Formula, Space group, System, Method, Remark, Result
"La,Al-codoped polar orthorhombic (Pca2_1) Hf₀.₅Zr₀.₅O₂ with La on 6.25% and Al on 6.25% of the cation sites and compensating vacancies on 3.12% of the O sites", -, "zero external stress, single Hf₁₄Zr₁₄La₂Al₂O₆₂ SQS cell, lowest-lying free (unconstrained) switching path found, 32-f.u. cell", DFT (r2SCAN), not checked against measurements; the polar phase is strongly distorted; the path passes a structure below both polar states, polarisation switching barrier 5.0 meV per formula unit
"surface reaction SiHCH₂CHCH₂_ads → SiCH₂CHCH₂_ads + H_ads on CoSi₂(110), Co/Si termination", -, -, rev-vdW-DF2, this method missed its lab check; the surface itself rearranges; the saddle has no imaginary mode on a rigid slab, Ea from the adsorbed reactant 0.79 eV
amorphous 2:1:1 indium-gallium-zinc oxide, -, "O atom (bonded to 1 In, 1 Ga and 1 Zn; to 1 In, 1 Ga and 2 Zn without the defect; 3.93 Å from the defect) at an O vacancy holding two H (charge 0; as two H on metals; the missing O was bonded to 4 In; nearest metals In at 1.9 Å, In at 2.4 Å, In at 2.6 Å, In at 3.5 Å and In at 3.6 Å)", LAK on r²SCAN geometries, such values missed their lab check; a learned potential made the glass; includes a lasting rearrangement of the glass, NQCC C_Q for ¹⁷O 4.29 MHz
a-Ta₂O₅ (4.7 OH/nm²), -, "reaction O-H* + Ru(C6H6)(chd) → O-Ru(C6H6)(chd·H)* (Ru(C6H6)(chd) = (benzene)(1,3-cyclohexadiene)ruthenium), 1.27 nm² slab cell, gas phase at 10 Pa", transition-state theory on optB88-vdW//r²SCAN+rVV10, r2SCAN+rVV10 missed its lab check on sticking probabilities; a lower path may exist; one patch of a glass that a learned potential made; the path runs on past a lower product; the slab has a lower form, "log10 kr (reverse reaction, kr in s⁻¹) at 250 °C 12.9"
surface reaction Mo((CH₃)₃CNH₂)(NH)(ads) → Mo(NH)(ads) + (CH₃)₃CNH₂(ads) on Mo/N-terminated β-Mo₂N(001), -, -, harmonic transition-state theory on r²SCAN+rVV10//rev-vdW-DF2, "the same calculation in rev-vdW-DF2 missed its lab check on barriers; the program warned about an electronic state; no saddle, and the path may rise further", "log10 of the reverse rate constant in s⁻¹ at 300 °C, per site at unit coverages 10.6"
Al(CH3)BrCl adsorbed on Al-terminated γ-TiAl(110), -, -, rev-vdW-DF2, -, ZPE change on adsorption 0 eV; q_ads (Bader) -1.06 e; adsorption-induced work function shift Δφ for a surface area of 1.37 nm² per adsorbate 0.42 eV; highest adsorbate normal-mode frequency (harmonic approximation) 3006 cm⁻¹
Σ25 (430)[001] symmetric tilt grain boundary in CsCl-type IrAl, -, -, RPBE, not checked against measurements; a lower structure may exist; may depend on the cell's size, separation energy 2.47 J/m2
NH₂NH adsorbed on Mo(110) already carrying 2.9 (CH₃)₃CN adsorbates per square nanometre, -, surface cell area 1.75 nm², rev-vdW-DF2, -, "d(N_ads–Mo_surf), shortest 2.15 Å; r(N–H) within the adsorbate 1.03 Å; N-N bond length of the adsorbed species 1.45 Å"
O2 adsorbed on Ru(0001) precovered with 1.3 PhEt per nm², -, "1.59 nm² cell, PhEt: ethylbenzene", rev-vdW-DF2, this method missed its lab check on clean surfaces; an adsorbed state may be short-lived, adsorption energy E_ads (negative = bound) -2.23 eV
"aniline adsorbed on GaN(0001), with NH2 on three in four of the top Ga atoms and NH3 on the rest", -, "coverage 0.95 per nm², intact", HSE06-D3//r²SCAN+rVV10, not checked against measurements; the slab has an unscreened polarization field, adsorption energy (negative if bound) -0.66 eV
H₃PO₄-mediated Si–N bond breaking with H₃O⁺ participation in the SiF₃-NHSiH₃ cluster model of SiN_x in aqueous media, -, "reactants plus 3 explicit H2O, preformed etchant complex conc. 1 M, associative mechanism", ωB97M-V/C-PCM//B3LYP-D4, this method missed its lab check, "TS4 free energy referenced to the infinitely separated reactants (Si–N bond rupture and H transfer, 25 °C) 27.4 kJ mol⁻¹; G_rel of the product complex (25 °C, reference: infinitely separated reactants) -39.0 kJ mol⁻¹"
single Ca atom on free-standing graphene with a C monovacancy whose 3 edge atoms are substituted by N, -, "as-landed position, N_sheet = 71 with PBC", r²SCAN+rVV10, -, work function of the face carrying the atom 2.43 eV
"Si(111), with one Cl on each top Si atom", -, "In atom (in C2H6In; bonded to 2 C, and to Cl of the surface) of reacted InMe3 (split into C2H6ClIn (with Cl from the slab, with no bond to the surface) and CH3 (on Si)), coverage 0.87 per nm²", PBEsol ΔSCF on r²SCAN+rVV10 geometries, not checked against measurements; other products may be lower, indium 3d5/2 core-electron binding energy relative to that of In bonded to 3 C in an isolated In(CH₃)₃ molecule -0.38 eV
gas-phase reaction Li(EtCp) → Li + EtCp, -, -, a collision-limit estimate on PBE0-D3(BJ), not checked against measurements, upper-limit estimate of log10(k∞ / s⁻¹) at T = 200 °C -19.2; upper-limit estimate of log10(k∞ / s⁻¹) at T = 300 °C -12.8; upper-limit estimate of log10(k∞ / s⁻¹) at T = 400 °C -8.4
gas-phase reaction Ru(EtCp)(dmpd) + NH3 → Ru(dmpd)(NH2) + EtCpH, -, "dmpd: 2,4-dimethylpentadienyl", transition-state theory on ωB97M-V//PBE0-D3(BJ), not checked against measurements; the saddle lies below the separated products; the barrier from the reactants' complex may be much higher, "lg(k′/s⁻¹) at 200 °C and 100 Pa coreactant partial pressure, pseudo-first-order -20.5; lg(k′/s⁻¹) at 300 °C and 100 Pa coreactant partial pressure, pseudo-first-order -16.6; lg(k′/s⁻¹) at 400 °C and 100 Pa coreactant partial pressure, pseudo-first-order -13.8"
C-type yttrium sesquioxide, -, "oxygen self-interstitial, charge 0, atom: Y with 7 O at 2.25 to 2.43 Å, 2.4 Å from the defect", r²SCAN ΔSCF, "such values missed their lab check, which had only other elements", Y 3d binding energy shift with respect to the corresponding site in the pristine bulk 0.19 eV; Y 3d core-level binding energy shift relative to the average over Y sites in the perfect crystal 0.16 eV; Y 3d initial-state CLS vs. the equivalent site in defect-free bulk 0.21 eV; core-hole screening component of the yttrium 3d XPS chemical shift vs. the same crystallographic site in the defect-free crystal -0.02 eV
OsAl, Pm3̄m, Cl at a vacancy trap on the Os sublattice, r²SCAN+rVV10 on rescaled r²SCAN geometries, not checked against measurements, log10 of the vacancy concentration per host atom required to trap 50% of the Cl at 100 °C -63.5; log10 of the vacancy concentration per host atom required to trap 50% of the Cl at 400 °C -36.0; log10 of the vacancy concentration per host atom required to trap 50% of the Cl at 800 °C -23.2
Ta₂AlC, P6₃/mmc, "neutral aluminum vacancy, with pure aluminum as the reservoir for the removed atom", PBEsol on rescaled r²SCAN geometries, not checked against measurements, formation enthalpy 3.00 eV
zinc blende carborundum, -, "titanium-for-silicon substitution, neutral defects at 1e20 cm⁻³", r²SCAN + T-matrix and Boltzmann transport, this method missed its lab check; may not be converged in the phonon mesh, lattice thermal conductivity at 300 K with defect scattering from the mass difference only 365 W/(m·K); lattice thermal conductivity κL at 300 K including only the force-constant perturbation of the defect 340 W/(m·K)
"chlorine interstitial (Cl_i) in low-density amorphous InGaZnO₄, density 5.53 g/cc", -, "EF − E_CBM = 0, Δμ = 0 with respect to ½Cl₂", DFT (r2SCAN), a learned potential made the glass; not checked against measurements, SD of E_form over sites (charge state -1) 0.35 eV
bilayer van der Waals heterostructure of HfSe₂ on GaSe with parallel AbbA BcA stacking, -, "sites labeled bottom to top, uppercase for anions and lowercase for cations, strained to the same lattice parameter", rev-vdW-DF2, not checked against measurements, calculated bandgap 0.57 eV
gas-phase reaction [Ge(OiPr)2]2 → 2 Ge(OiPr)2, -, -, a collision-limit estimate on ωB97M-V//PBE0-D3(BJ), not checked against measurements, upper-limit estimate of log10(k∞ / s⁻¹) at T = 200 °C 9.2; upper-limit estimate of log10(k∞ / s⁻¹) at T = 300 °C 11.2; upper-limit estimate of log10(k∞ / s⁻¹) at T = 400 °C 12.7
solute Si(GeH₃)₂(OH)-SiH₃ in liquid H2O, -, before the bond indicated by the dash is attacked, B3LYP-D4/C-PCM, -, Si–Si distance to the leaving group 2.346 Å
gaseous RuF6, -, name: ruthenium hexafluoride, ωB97M-V//ωB97X-D3(BJ), -, "E(anion, optimized) − E(anion, neutral geometry) -0.33 eV"
O-vacancy defect near the interface of an amorphous ZrO₂ film on amorphous Al₂O₃, -, "a-Al₂O₃ side, 0.9 Å from interface 1, local coordination 2 Al + 1 Zr", hybrid DFT (HSE06), one site in one model; shallow levels aren't counted; includes a wider rearrangement of the stack; a lower structure may be missing, "stable charge state q at EF = EV (amorphous ZrO₂) 2 e; q(EF = E_CBM), a-ZrO₂ 0.00 e"
"aqueous conversion of [VF3(H2O)3]⁻ (octahedral, quartet) to [VF3(H2O)2]⁻ (square pyramidal, quartet)", -, stoichiometry completed with H₂O(l), ωB97M-V/SMD//B3LYP-D4 with no outer waters, not checked against measurements, Gibbs energy change under standard-state conditions at 25 °C 16.0 kJ mol⁻¹
Zn_Ge substitutional impurity in free-standing monolayer GeSe with a puckered honeycomb lattice, -, -, r²SCAN+rVV10, the carrier is lower when delocalised; an unsure charge correction; such values missed their lab check, E(2+/0) - E_VBM -0.79 eV; E_CBM - E(2+/0) 2.40 eV; ε(+2/0) vs. vacuum -5.78 eV
elementary reaction Ti(CH₃C(CH₂)CH₃)Br₃* → TiBr₃* + CH₃C(CH₂)CH₃* on the Al termination of Al₃Ti(110), -, -, optB88-vdW//rev-vdW-DF2, this method puts whole depositions too far uphill; the program warned about an electronic state, reaction energy with each species adsorbed separately 0.04 eV
missing O atom near the interface of Al₂O₃ with 4H-SiC(0001), -, "3.1 Å into the amorphous Al2O3 from interface 2, the C face, (000-1), of 4H-SiC against Al2O3, at a site bonded to 3 Al, Fermi level at the VBM of 4H-SiC, against O2 molecules", DFT (r2SCAN), one site in one model; a lower structure may be missing; not checked against measurements, formation energy (q = +2) 4.04 eV
gaseous Bi(OH)2⁺, -, "singlet, cation of: dihydroxobismuth", ωB97X-D3(BJ), -, center-to-ligand d_min(Bi–O) 1.964 Å; center-to-ligand d_max(Bi–O) 1.981 Å; ∠O–Bi–O 93 degrees
rock salt mercury(II) telluride, Fm3̄m, -, DFT (r2SCAN), "without dispersion, so weakly bound layers or chains may lie too far apart; the lattice has imaginary phonons at 295 K in one or more functionals", cell length a 6.092 Å
CNH* → CN* + H* on the Si-terminated Mo₃Si(110) surface, -, -, rev-vdW-DF2, not checked against measurements, reaction energy with each species adsorbed separately 0.35 eV